GAM run on hexagonal AlGaY (P-6m2) (remark: doubtful: it relaxed to a cell whose proportions differ from the given one's by over 8%) finished: resistivity times mean free path, ρλ (mean over directions) = 16.39 10⁻¹⁶ Ω m², resistivity times mean free path, ρλ (in the basal plane) = 22.77 10⁻¹⁶ Ω m², resistivity times mean free path, ρλ (along c) = 10.50 10⁻¹⁶ Ω m², Poisson's ratio (Hill average) = 0.141, longitudinal speed of sound in a polycrystal = 6.221 km/s, transverse speed of sound in a polycrystal = 4.022 km/s
DFT-PBEsol run on tetragonal CoRuSc2 (P4/mmm) finished: resistivity times mean free path, ρλ (mean over directions) = 10.99 10⁻¹⁶ Ω m², resistivity times mean free path, ρλ (in the basal plane) = 11.20 10⁻¹⁶ Ω m², resistivity times mean free path, ρλ (along c) = 10.58 10⁻¹⁶ Ω m², Poisson's ratio (Hill average) = 0.302, longitudinal speed of sound in a polycrystal = 5.810 km/s, transverse speed of sound in a polycrystal = 3.097 km/s
DFT-PBEsol run on tetragonal GaPdPt2 (P4/mmm) finished: resistivity times mean free path, ρλ (mean over directions) = 8.372 10⁻¹⁶ Ω m², resistivity times mean free path, ρλ (in the basal plane) = 7.495 10⁻¹⁶ Ω m², resistivity times mean free path, ρλ (along c) = 10.93 10⁻¹⁶ Ω m², Poisson's ratio (Hill average) = 0.373, longitudinal speed of sound in a polycrystal = 4.358 km/s, transverse speed of sound in a polycrystal = 1.958 km/s
DFT-PBEsol run on W2MoNi (P4/mmm) finished: resistivity times mean free path, ρλ (mean over directions) = 6.014 10⁻¹⁶ Ω m², resistivity times mean free path, ρλ (in the basal plane) = 5.907 10⁻¹⁶ Ω m², resistivity times mean free path, ρλ (along c) = 6.240 10⁻¹⁶ Ω m², Poisson's ratio (Hill average) = 0.360, longitudinal speed of sound in a polycrystal = 5.127 km/s, transverse speed of sound in a polycrystal = 2.396 km/s
DFT-PBEsol run on tetragonal AuPtSr2 (P4/mmm) finished: resistivity times mean free path, ρλ (mean over directions) = 15.44 10⁻¹⁶ Ω m², resistivity times mean free path, ρλ (in the basal plane) = 15.01 10⁻¹⁶ Ω m², resistivity times mean free path, ρλ (along c) = 16.38 10⁻¹⁶ Ω m², Poisson's ratio (Hill average) = 0.304, longitudinal speed of sound in a polycrystal = 3.001 km/s, transverse speed of sound in a polycrystal = 1.592 km/s
DFT-PBEsol run on tetragonal AlSr3 (P4/mmm) finished: resistivity times mean free path, ρλ (mean over directions) = 22.47 10⁻¹⁶ Ω m², resistivity times mean free path, ρλ (in the basal plane) = 23.39 10⁻¹⁶ Ω m², resistivity times mean free path, ρλ (along c) = 20.82 10⁻¹⁶ Ω m², Poisson's ratio (Hill average) = 0.239, longitudinal speed of sound in a polycrystal = 3.356 km/s, transverse speed of sound in a polycrystal = 1.965 km/s
vdW-DF2 run on tetragonal ordered In0.5Ga0.5Ni (P4/mmm) finished: resistivity times mean free path, ρλ (mean over directions) = 9.082 10⁻¹⁶ Ω m², resistivity times mean free path, ρλ (in the basal plane) = 8.250 10⁻¹⁶ Ω m², resistivity times mean free path, ρλ (along c) = 11.38 10⁻¹⁶ Ω m², Poisson's ratio (Hill average) = 0.380, longitudinal speed of sound in a polycrystal = 3.784 km/s, transverse speed of sound in a polycrystal = 1.664 km/s
DFT-PBEsol run on tetragonal P2ScZr (P4/mmm) finished: resistivity times mean free path, ρλ (mean over directions) = 13.41 10⁻¹⁶ Ω m², resistivity times mean free path, ρλ (in the basal plane) = 13.89 10⁻¹⁶ Ω m², resistivity times mean free path, ρλ (along c) = 12.55 10⁻¹⁶ Ω m², Poisson's ratio (Hill average) = 0.247, longitudinal speed of sound in a polycrystal = 7.074 km/s, transverse speed of sound in a polycrystal = 4.098 km/s
DFT-PBEsol run on TaRuRhAl (I-4m2) finished: resistivity times mean free path, ρλ (mean over directions) = 14.72 10⁻¹⁶ Ω m², resistivity times mean free path, ρλ (in the basal plane) = 86.44 10⁻¹⁶ Ω m², resistivity times mean free path, ρλ (along c) = 5.536 10⁻¹⁶ Ω m², Poisson's ratio (Hill average) = 0.319, longitudinal speed of sound in a polycrystal = 5.699 km/s, transverse speed of sound in a polycrystal = 2.939 km/s
DFT-PBEsol run on rhombohedral Hf2SSb (R3m) finished: resistivity times mean free path, ρλ (mean over directions) = 11.77 10⁻¹⁶ Ω m², resistivity times mean free path, ρλ (in the basal plane) = 11.84 10⁻¹⁶ Ω m², resistivity times mean free path, ρλ (along c) = 11.63 10⁻¹⁶ Ω m², Poisson's ratio (Hill average) = 0.295, longitudinal speed of sound in a polycrystal = 4.436 km/s, transverse speed of sound in a polycrystal = 2.390 km/s
DFT-r2SCAN run on trigonal AgCu2Ru3 (P3m1), in the Ru3Ir2Ag lattice finished: resistivity times mean free path, ρλ (mean over directions) = 7.797 10⁻¹⁶ Ω m², resistivity times mean free path, ρλ (in the basal plane) = 6.078 10⁻¹⁶ Ω m², resistivity times mean free path, ρλ (along c) = 17.95 10⁻¹⁶ Ω m²
DFT-PBEsol run on tetragonal Cu3Ir (I4/mmm) finished: resistivity times mean free path, ρλ (mean over directions) = 12.62 10⁻¹⁶ Ω m², resistivity times mean free path, ρλ (in the basal plane) = 10.47 10⁻¹⁶ Ω m², resistivity times mean free path, ρλ (along c) = 21.42 10⁻¹⁶ Ω m², Poisson's ratio (Hill average) = 0.367, longitudinal speed of sound in a polycrystal = 4.783 km/s, transverse speed of sound in a polycrystal = 2.193 km/s